First-principles data

* CaTi2O4 (Cmcm, no. 63), (130) face, on: cation: r²SCAN+U adsorption energy ΔE_ads of H bound to a surface metal or metalloid ion -0.07 eV, adsorption energy of OH at a cation site -1.36 eV, adsorption energy of H less that of OH on a metal or metalloid ion 1.29 eV